formula & symmetry & system & functional & electron affinity [eV] & expt. \\
\hline
wurtzite gallium phosphide(10-10) surface & P6₃mc, hexagonal & slab thickness = 16.6 Å & PBE+D3 & 3.88 & GaP (cubic, F-43m): electron affinity = 3.8 eV \\
Sn₂BiSb₃Te₈ & Cm, monoclinic & two-dimensional (2D) nanosheet, N = 2 layers & rev-vdW-DF2 & 4.53 & - \\
low cristobalite (silica) & - & (001) facet, slab thickness = 6.9 Å & GGA-PBE & 4.16 & SiO2 (amorphous): electron affinity = 0.9 eV (300 K, approximate) \\
GaAl2P2As & P3m1 & (11-20) surface, 3.9 Å film & r²SCAN & 3.68 & - \\
In₃PAs₂(110) surface & C222₁, orthorhombic & slab thickness = 11.4 Å & TPSS & 3.84 & - \\
hafnium diselenide (HfSe₂) & - & two-dimensional (2D) nanosheet & GGA-PBE & 4.94 & - \\
CdHgZnSe₃(11-20) surface & P3m1, trigonal & slab thickness = 8.4 Å & PW91 & 4.42 & - \\
beta-silicon nitride(0001) surface & - & slab thickness = 5.8 Å & vdW-DF-C09 & 3.93 & Si3N4 (amorphous): electron affinity = 2 eV \\